[DD-r2SCANH with spin-orbit coupling] rhombohedral Cs3As4P3 in #146: DD-r2SCANH minimum direct gap minus fundamental gap = 0.02 eV
[DFT (r2SCAN)] tetragonal Sr6V5ReO18 in #123 (remark: the magnetic order is undecided): magnetic moment = 0.00 Bohr magnetons per atom